Computed values

1. non-crystalline SiC hydrogenated to 42 at.% H (cell formula Si₄₀C₄₄H₆₀), reaction Si-H + HF → Si-F + H2 of one molecule with one Si-H bond, at one bond of length 1.49 Å chosen for a low saddle-point energy, nearest-neighbour distances of the attacked Si 1.49 Å (H) and 1.86, 1.90, 1.92 Å (C), leaving H coordinated to 1 Si: PBE0-D3(BJ) on r2SCAN+rVV10 geometries (remark: not checked against measurements; the glass is a bond-switching model) energy of the unreacted molecule adjacent to the bond vs. the isolated molecule and guest-free glass -0.33 eV
2. electron-induced dipolar dissociation of gaseous SOCl into O⁻ and SCl⁺: CCSD(T)//ωB97X-D3(BJ) (remark: not checked against measurements) thermodynamic threshold energy at 0 K 12.89 eV
3. TiCl₄ on AlN(0001) covered by F at three-quarters of a monolayer, counted per top Al atom, molecularly adsorbed at 1.00 per nm²: HSE06-D3//r2SCAN+rVV10 (remark: not checked against measurements; the slab has an unscreened polarization field; a bond of the surface opens) energy of adsorption, negative when adsorption is favorable -2.93 eV
4. hydroxylated α-cristobalite SiO₂(101) with 4.9 single silanols per nm², reaction O-TaCl4* + BH3 → O-TaHCl3* + BH2Cl (ligand swap with a co-reactant; following O-H* + TaCl5 → O-TaCl4* + HCl; the grafted Ta is bonded to one O and one OH of the surface), surface supercell of 1.63 nm²: transition-state theory on RPBE//r2SCAN+rVV10 (remark: not checked against measurements; the products lie above the transition state; the saddle may be that of another motion) log10 of the reaction rate per free site in s⁻¹ from the gas at 1 Torr and 100 °C -0.7, log10 of the reaction rate per free site in s⁻¹ from the gas at 1 Torr and 200 °C 0.3, log10 of the reaction rate per free site in s⁻¹ from the gas at 1 Torr and 300 °C 1.0, log10 of the reaction rate per free site in s⁻¹ from the gas at 1 Torr and 400 °C 1.6, log10 of the rate constant in s⁻¹ from the adsorbed state at 100 °C 5.5, log10 of the rate constant in s⁻¹ from the adsorbed state at 200 °C 7.5
5. β-Si3N4(0001) with 6.0 NH2 and 6.0 NH per nm², band of the umbrella of CH3 bonded to Si (2 modes per cell) at the reacting site after the step N-H* + SiMe3(NMe2) → N-SiMe2(NMe2)* + CH4, 1.5 nm² cell: rev-vdW-DF2 (remark: not checked against measurements; the product may have lower forms) per-cell infrared absorption intensity for light polarized normal to the surface 11 km/mol
6. hexagonal La2O3 in P-3m1, Zn on La's site, net spin 1 μB at charge 0 and 0 μB at charge -1: HSE06 hybrid DFT (remark: the same atoms are lower as another defect; the host also self-traps holes; such energies were too low in their lab check) Franck-Condon photoionization energy for hole release from charge 0 1.92 eV
7. gas-phase reaction Ni(CO)3(PH3) → Ni(CO)2(PH3) + CO: a collision-limit estimate on ωB97M(2)//PBE0-D3(BJ) (remark: not checked against measurements) upper-bound log10 k(p→∞) at 200 °C, with k in s⁻¹ 0.7, upper-bound log10 k(p→∞) at 300 °C, with k in s⁻¹ 3.8, upper-bound log10 k(p→∞) at 400 °C, with k in s⁻¹ 6.0
8. 4H-carborundum, Cᵢ center, 4H polytype, charge +1, spin 1/2, about C1 symmetry, nucleus: Si with 4 C at 1.82 to 1.87 Å, 1.82 Å from the atom with the most spin: DD-PBE0 on HSE06 geometries site spin magnetisation (Voronoi-cell integration) 0.025 electrons